First-principles data

amorphous InGaZnO4, O atom (bonded to 1 In, 1 Ga and 2 Zn; 3.39 Å from the defect) at an O vacancy holding one H (charge +1; as H on metal; the missing O was bonded to 1 In, 1 Ga and 1 Zn; nearest metals Ga at 1.7 Å, Zn at 2.1 Å, In at 2.3 Å, Zn at 2.8 Å and Zn at 3.0 Å) by DFT (r2SCAN) (remark: such values missed their lab check; a learned potential made the glass) -> electric quadrupole coupling constant C_Q of the O-17 nucleus -1.32 MHz, quadrupole asymmetry parameter η 0.36